Calculated properties

HSE run on ilmenite-type MnGeO3, under 15 GPa finished: calculated bandgap energy = 3.84 eV
HSE06@PBE run on ZrSi2N4 in No. 11 finished: calculated bandgap energy = 3.26 eV
GGA-PBEsol run on rhombohedral perovskite KNbO3 finished: calculated bandgap energy = 2.13 eV
r²SCAN+D3(BJ) run on ZnTe, under biaxial strain of +1% in the (001) plane finished: calculated bandgap energy = 1.86 eV; vs experiment: unstrained ZnTe (zinc blende, F-43m): band gap = 2.25 eV
GGA-PBE run on zinc-blende ZnS in F-43m, at 1.5 GPa finished: calculated bandgap energy = 2.09 eV; vs experiment: ZnS (sphalerite, F-43m) at ambient pressure: band gap = 3.6 eV
GGA-PBE run on Sn2Pb3Si3 in No. 6, under biaxial strain of -0.8% in the (001) plane finished: calculated bandgap energy = 0.00 eV
LAK run on K2Hg2BiSb in No. 187 finished: calculated bandgap energy = 0.00 eV
GGA-PBE run on layered LiTiO2, cell parameters taken from LiMoO2 finished: calculated bandgap energy = 0.00 eV